{"compound": "C4H20Cl4CoN2O4", "space_group": "P-1", "method": "r2SCAN+U+rVV10", "dE_g/dP [meV/GPa]": 0.6, "calculated band gap volume deformation potential [eV]": -0.01, "calculated slope of the minimum direct gap vs. ln(V/V_0) [eV]": 0.28, "relative change in magnetic moment per unit volumetric strain, (dM/M)/(dV/V)": -0.01, "K [GPa]": 17.9}
{"compound": "BLa2Ru2Si2", "space_group": "C2/m", "system": "Mössbauer signal from 99Ru nuclei", "method": "r2SCAN meta-GGA", "δ_IS (Ru, rel. to Ru metal) [mm/s]": -0.09, "Mössbauer quadrupole coupling of ruthenium [mm/s]": 0.17, "EFG V_zz (Ru) [×10²¹ V/m²]": 2.22, "EFG asymmetry parameter η at the Ru site": 0.75}